## WFe2Ni (P4/mmm)
GGA-PBEsol results
theoretical band gap E_g: 0.00 eV